Computed values

| formula | symmetry | method | energy of mixing from Co3AuN and Fe3AuN in the Pm-3m structure [meV/atom] |
|---|---|---|---|
| Au2CoFe5N2 | #139 | PBEsol | -7.364 |